First-principles data

compound, system, theory, remark, result
"model SiOCH: methylated a-SiO₂, 2.8 Si-CH₃ nm⁻², 1.4 OH nm⁻²", "reaction O-H* + Ru(EtCp)2 → O-Ru(EtCp)* + EtCpH (Ru(EtCp)2 = bis(ethylcyclopentadienyl)ruthenium) at a full inhibitor layer of HCOOH (bound by HCOOH + OH* → CHO2* + H2O; 1.4 per nm²), less one molecule per cell,, 1.45 nm² cell", rev-vdW-DF2//r2SCAN+rVV10, not checked against measurements; one patch of a glass that a learned potential made; the slab may have a lower form, "transition-state energy (relative to the separated reactants) 1.84 eV; activation barrier (from the adsorbed state) 2.43 eV; shift of the transition-state energy by the inhibitor (inhibited less uninhibited surface, each at its best site) 0.64 eV; reaction energy (from the separated reactants to the adsorbed products) 1.07 eV; reaction energy (from the separated reactants to the separated products) 2.47 eV"
Ru(0001) (clean surface), "reaction CoCp(CO)2 → Co(C5H5)(CO)* + CO* (CoCp(CO)2 = dicarbonyl(cyclopentadienyl)cobalt) at a full inhibitor layer of (dimethylamino)trimethylsilane (bound by SiMe3(NMe2) → SiC5H14N* + ½ H2; 1.9 per nm²), 1.57 nm² cell", optB88-vdW//r2SCAN+rVV10, "not checked against measurements; from a constrained structure, not a true saddle; the inhibitors move aside, over an unknown barrier; the top may be a constrained point on the way into the layer", transition-state energy (relative to the separated reactants) 0.49 eV
W(110) (clean surface), "reaction [C2H6N]* + HfCpCl3 → Cl* + [C2H6N]Hf(C5H5)Cl2 (HfCpCl3 = trichloro(cyclopentadienyl)hafnium) at a full inhibitor layer of bis(dimethylamino)dimethylsilane (bound by SiMe2(NMe2)2 → SiC4H12N* + C2H6N*; 1.3 per nm²), 1.48 nm² cell", r2SCAN+rVV10, "not checked against measurements; a higher saddle may lie on the way; from a constrained structure, not a true saddle; the top may be a constrained point on the way into the layer", transition-state energy (relative to the separated reactants) 1.43 eV
clean (001) surface of C54-TiSi₂, "reaction Hf(NMe2)4 → Hf(NMe2)3* + NMe2* (Hf(NMe2)4 = tetrakis(dimethylamido)hafnium) at a full inhibitor layer of trimethoxy(propyl)silane (bound by Si(nPr)(OMe)3 → SiC5H13O2* + CH3O*; 1.3 per nm²), less one molecule per cell,, 1.57 nm² cell", optB88-vdW//r2SCAN+rVV10, not checked against measurements; the slab has a lower form, "transition-state energy (relative to the separated reactants) -2.79 eV; activation barrier (from the adsorbed state) 0.65 eV; shift of the transition-state energy by the inhibitor (inhibited less uninhibited surface, each at its best site) -0.09 eV; reaction energy (from the separated reactants to the adsorbed products) -3.16 eV"
"disordered RuO2 layer on Ru(0001), with 3.8 OH per nm² (a model of ruthenium's native oxide)", "reaction HfCl4 → HfCl3* + Cl* at a full inhibitor layer of bis(dimethylamino)dimethylsilane (bound by SiMe2(NMe2)2 + H* → SiC4H12N* + C2H7N; 1.9 per nm²), less one molecule per cell,, 1.57 nm² cell", optB88-vdW//r2SCAN+rVV10, not checked against measurements; its electronic state is in doubt; one patch of a glass that a learned potential made, "transition-state energy (relative to the separated reactants) -1.95 eV; activation barrier (from the adsorbed state) 0.02 eV; shift of the transition-state energy by the inhibitor (inhibited less uninhibited surface, each at its best site) -0.09 eV; reaction energy (from the separated reactants to the adsorbed products) -2.88 eV"
clean TiN(100), "reaction [C6H6N]* + Zr(NMe2)4 → NMe2* + [C6H6N]Zr(NMe2)3* (Zr(NMe2)4 = tetrakis(dimethylamido)zirconium) at a full inhibitor layer of aniline (bound by aniline → C6H6N* + ½ H2; 4.5 per nm²), less one molecule per cell,, 1.78 nm² cell", rev-vdW-DF2//r2SCAN+rVV10, not checked against measurements; an unconfirmed saddle, transition-state energy (relative to the separated reactants) 1.06 eV; activation barrier (from the adsorbed state) 1.71 eV
BPSG with an atomic ratio B:P:Si = 3:2:14 (modeled as Si₂₈B₆P₄O₇₅), "reaction B-O + H2O → B-OH + H-O of one molecule with one B-O bond, at one 1.36 Å bond picked for a low transition state, with the attacked B bonded to 3 O, and the leaving O to 1 B and 1 Si at an angle of 160° to the bond", PBE0-D3(BJ) on r2SCAN+rVV10 geometries, "barely checked against measurements; the glass is a bond-switching model; probably about 0.2 eV too low, to judge by coupled cluster on molecules", transition-state energy (relative to the free gas and the empty glass) 0.34 eV; activation barrier (from the molecule's lowest state beside the bond) 0.86 eV
"amorphous Si₃N₄, surface groups: 4.3 NH₂/nm² + 4.3 NH/nm²", "reaction [C2F3O2]* + HfCp(NMe2)3 → NMe2* + [C2F3O2]Hf(C5H5)(NMe2)2 (HfCp(NMe2)3 = (cyclopentadienyl)tris(dimethylamido)hafnium) at a full inhibitor layer of CF3COOH (bound by CF3COOH + NH2* → C2O2F3* + NH3; 3.4 per nm²), 1.16 nm² cell", HSE06-D3(BJ)//r2SCAN+rVV10, not checked against measurements; a higher saddle may lie on the way; its edge-sharing tetrahedra may be unusually reactive; one patch of a glass that a learned potential made; the slab has a lower form, transition-state energy (relative to the separated reactants) 2.61 eV; activation barrier (from the adsorbed state) 3.21 eV
hydroxylated m-ZrO₂(-111) surface (4.5 bridging OH/nm²), "reaction aniline → NHPh* + H* (by N-H scission), 1.33 nm² cell", ωB97M-V//r2SCAN+rVV10, r2SCAN+rVV10 missed its lab check on barriers, transition-state energy (relative to the separated reactants) -0.70 eV
amorphous MoO3 with 4.1 OH per nm² (a model of molybdenum's native oxide), "reaction MoCl5 → MoCl4* + Cl* at a full inhibitor layer of ethanol (bound by EtOH + OH* → C2H5O* + H2O; 3.4 per nm²), less one molecule per cell,, 1.46 nm² cell", r2SCAN+rVV10, "not checked against measurements; from a constrained structure, not a true saddle; one patch of a glass that a learned potential made; the top may be a constrained point on the way into the layer", "transition-state energy (relative to the separated reactants) -0.64 eV; shift of the transition-state energy by the inhibitor (inhibited less uninhibited surface, each at its best site) 0.13 eV"
amorphous Al₂O₃ with 7.2 OH per 100 Å² of surface, "reaction O-H* + HfCl4 → O-HfCl3* + HCl at a full inhibitor layer of ethanol (bound by EtOH + OH* → C2H5O* + H2O; 5.4 per nm²), 1.11 nm² cell", HSE06-D3(BJ)//r2SCAN+rVV10, not checked against measurements; one patch of a glass that a learned potential made; the slab has a lower form, "transition-state energy (relative to the separated reactants) 0.03 eV; activation barrier (from the adsorbed state) 1.05 eV; shift of the transition-state energy by the inhibitor (inhibited less uninhibited surface, each at its best site) 1.91 eV; reaction energy (from the separated reactants to the adsorbed products) -0.03 eV; reaction energy (from the separated reactants to the separated products) -0.10 eV"
"model of the native oxide film on cobalt, wurtzite CoO(0001) with bridging OH at a surface density of 5.7 nm⁻²", "reaction [C2H3O2]* + Ru(tmm)(CO)3 → [C2H3O2]Ru(tmm)(CO)2* + CO (Ru(tmm)(CO)3 = tricarbonyl(trimethylenemethane)ruthenium) at a full inhibitor layer of acetic acid (bound by AcOH + OH* → C2H3O2* + H2O; 5.7 per nm²), less one molecule per cell,, 1.40 nm² cell", r2SCAN+rVV10, not checked against measurements; an unconfirmed saddle, transition-state energy (relative to the separated reactants) 2.16 eV; activation barrier (from the adsorbed state) 2.88 eV
Cu(111) (clean surface), "reaction Hf(NMe2)4 → C8H23HfN4* + H* (by C-H scission; Hf(NMe2)4 = tetrakis(dimethylamido)hafnium) at a full inhibitor layer of 1,3-dimethylimidazol-2-ylidene (bound by IMe → C5H7N2* + ½ H2; 3.4 per nm²), less one molecule per cell,, 1.48 nm² cell", rev-vdW-DF2//r2SCAN+rVV10, "not checked against measurements; from a constrained structure, not a true saddle; its electronic state is in doubt; the inhibitors move aside, over an unknown barrier", transition-state energy (relative to the separated reactants) 0.81 eV; activation barrier (from the adsorbed state) 1.65 eV
amorphous HfO₂ with 6.7 OH per 100 Å² of surface, "reaction O-H* + HfCp2Cl2 → O-Hf(C5H5)2Cl* + HCl (HfCp2Cl2 = dichlorobis(cyclopentadienyl)hafnium) at a full inhibitor layer of aniline (bound by aniline + OH* → C6H6N* + H2O; 4.2 per nm²), 1.19 nm² cell", r2SCAN+rVV10, "not checked against measurements; from a constrained structure, not a true saddle; one patch of a glass that a learned potential made", "transition-state energy (relative to the separated reactants) 3.78 eV; activation barrier (from the adsorbed state) 4.52 eV; shift of the transition-state energy by the inhibitor (inhibited less uninhibited surface, each at its best site) 4.34 eV"
Mo(110) (clean surface), "reaction MoCp2H2 → C10H11Mo* + H* (by C-H scission; MoCp2H2 = bis(cyclopentadienyl)dihydridomolybdenum) at a full inhibitor layer of acetic acid (bound by AcOH → C2H3O* + O* + ½ H2; 3.9 per nm²), less one molecule per cell,, 1.54 nm² cell", r2SCAN+rVV10, "not checked against measurements; the inhibitors move aside, over an unknown barrier", "transition-state energy (relative to the separated reactants) 0.42 eV; activation barrier (from the adsorbed state) 1.62 eV; shift of the transition-state energy by the inhibitor (inhibited less uninhibited surface, each at its best site) 3.52 eV"
amorphous SiCN:H dielectric whose H atomic fraction is 39% (represented by Si₃₆N₂₂C₂₈H₅₄), "reaction Si-H + HBr → Si-Br + H2 of one molecule with one Si-H bond, at one 1.5 Å bond picked for a low transition state, with the attacked Si bonded to 1 H, 1 N and 2 C, and the leaving H to 1 Si", PBE0-D3(BJ) on r2SCAN+rVV10 geometries, "barely checked against measurements; the glass is a bond-switching model; probably about 0.2 eV too low, to judge by coupled cluster on molecules; the highest of 2 saddles", transition-state energy (relative to the free gas and the empty glass) 0.30 eV; activation barrier (from the molecule's lowest state beside the bond) 0.72 eV